Relaxed structures from a DFT study of In on Ga's site next to Mn on Ga's site in GaN (P63mc)

They can include metastable forms, forms that only their symmetry keeps from distorting, and reference structures, such as a clean host or a free molecule. Many lattices were held, and may come from another functional. Learned potentials proposed many of the starting structures, and made any amorphous part.

A supercell with the defect (76 Ga, 1 In, 1 Mn and 78 N atoms, charge +1, net moment 3 μB), relaxed in HSE06:
156
Lattice="11.1438 -2.7574 5.1846 -1.592 -8.2721 10.3692 6.3679 -5.5148 -10.3692" pbc="T T T"
N 7.965 -6.44 -8.416
Ga 6.362 -7.355 -7.775
N 9.546 -7.358 -5.821
N 12.713 -7.356 -5.827
N 6.367 -7.347 -5.823
N 4.77 -4.603 -5.802
Ga 6.372 -9.185 -5.192
Ga 4.772 -6.44 -5.177
Ga 7.961 -6.438 -5.18
Ga 11.132 -6.433 -5.19
N 6.384 -9.181 -3.235
N 9.551 -9.189 -3.219
N 12.734 -9.192 -3.231
N 15.918 -9.192 -3.231
N 4.776 -6.44 -3.227
N 7.965 -6.428 -3.232
N 11.144 -6.43 -3.238
N 3.185 -3.686 -3.23
N 6.372 -3.68 -3.237
Ga 4.778 -10.073 -2.621
Ga 7.962 -10.101 -2.595
Ga 11.145 -10.107 -2.592
Ga 14.324 -10.112 -2.593
Ga 12.733 -7.352 -2.596
Ga 15.902 -7.365 -2.561
Ga 6.374 -7.341 -2.592
Ga 9.554 -7.345 -2.593
Ga 4.78 -4.6 -2.597
Ga 7.964 -4.591 -2.596
N 6.584 -12.962 -0.665
N 4.786 -9.959 -0.688
N 7.96 -10.1 -0.591
N 11.137 -10.108 -0.637
N 14.324 -10.11 -0.641
N 12.734 -7.352 -0.642
N 3.172 -7.326 -0.639
N 6.384 -7.314 -0.641
N 9.557 -7.341 -0.639
N 4.786 -4.599 -0.643
N 7.968 -4.583 -0.644
N 11.148 -4.594 -0.644
N 3.204 -1.886 -0.643
In 4.801 -11.94 -0.012
Mn 8.007 -11.942 -0.026
Ga 11.154 -11.93 0.01
Ga 14.319 -11.944 -0.009
Ga 9.571 -9.162 0.013
Ga 12.739 -9.186 -0.001
Ga 6.368 -9.123 0.013
Ga 4.776 -6.427 -0.001
Ga 7.972 -6.412 0.002
Ga 11.151 -6.427 0
Ga 14.325 -6.437 0.004
Ga 3.192 -3.711 0.001
Ga 6.374 -3.682 -0.002
Ga 1.63 -0.997 0.008
N 9.547 -14.713 1.949
N 7.964 -11.922 1.858
N 14.318 -11.942 1.94
N 9.553 -3.688 1.942
N 11.144 -11.945 1.952
N 3.187 -9.191 1.954
N 6.361 -9.179 1.959
N 9.558 -9.18 1.957
N 12.732 -9.19 1.951
N 1.589 -6.434 1.959
N 4.774 -6.433 1.955
N 7.961 -6.433 1.955
N 11.147 -6.431 1.954
N 3.185 -3.683 1.955
N 6.367 -3.679 1.953
N 4.782 -11.948 2.092
Ga 6.369 -12.892 2.612
Ga 9.574 -12.883 2.575
Ga 12.742 -12.87 2.59
Ga 4.773 -10.089 2.63
Ga 7.96 -10.071 2.579
Ga 11.147 -10.104 2.598
Ga 14.324 -10.105 2.593
Ga 3.183 -7.351 2.592
Ga 12.734 -7.355 2.594
Ga 6.367 -7.338 2.601
Ga 9.555 -7.34 2.597
Ga 1.59 -4.596 2.59
Ga 4.776 -4.598 2.596
Ga 7.959 -4.598 2.592
Ga 11.144 -4.596 2.588
Ga 3.186 -1.854 2.6
Ga 6.369 -1.845 2.592
N 14.227 -15.695 4.497
N 6.39 -12.869 4.549
N 9.545 -12.863 4.521
N 12.739 -12.87 4.544
N 1.596 -10.115 4.544
N 7.96 -10.115 4.528
N 11.141 -10.112 4.546
N 3.184 -7.355 4.548
N 9.55 -7.352 4.549
N 12.729 -7.352 4.548
N 1.592 -4.591 4.543
N 7.944 -4.617 4.545
N 11.148 -4.589 4.546
N 4.776 -10.102 4.572
N 6.364 -7.358 4.553
N 4.77 -4.6 4.552
Ga 12.705 -14.713 5.182
Ga 4.778 -11.951 5.178
Ga 7.968 -11.942 5.193
Ga 11.143 -11.948 5.178
Ga 14.312 -11.91 5.183
Ga 3.179 -9.191 5.189
Ga 6.371 -9.192 5.191
Ga 9.552 -9.191 5.182
Ga 12.726 -9.184 5.189
Ga 1.597 -6.426 5.164
Ga 4.774 -6.436 5.186
Ga 7.954 -6.444 5.19
Ga 11.141 -6.437 5.187
Ga 3.183 -3.679 5.188
Ga 6.362 -3.68 5.184
Ga 9.528 -3.708 5.185
N 12.738 -14.709 7.136
N 11.145 -11.95 7.132
N 7.966 -11.943 7.14
N 3.182 -9.194 7.148
N 6.373 -9.194 7.143
N 9.552 -9.191 7.137
N 1.607 -6.42 7.126
N 7.959 -6.437 7.145
N 11.142 -6.433 7.141
N 4.771 -6.437 7.151
Ga 0.041 -7.372 7.72
Ga 3.181 -7.359 7.748
Ga 9.556 -12.867 7.774
Ga 12.738 -12.87 7.772
Ga 1.596 -10.13 7.775
Ga 4.781 -10.117 7.77
Ga 7.966 -10.107 7.784
Ga 11.142 -10.112 7.776
Ga 6.368 -7.356 7.774
Ga 9.552 -7.355 7.779
N 4.779 -10.113 9.724
N 7.965 -10.102 9.74
N 11.144 -10.11 9.737
N 6.348 -7.352 9.727
N 9.549 -7.352 9.74
N 3.144 -7.374 9.752
Ga 11.149 -11.955 10.357
Ga 7.966 -11.947 10.361
Ga 3.182 -9.241 10.373
Ga 6.364 -9.191 10.363
Ga 9.557 -9.189 10.379
N 11.152 -11.962 12.316
N 6.359 -9.187 12.311
N 9.566 -9.193 12.363
Ga 7.938 -10.127 12.932
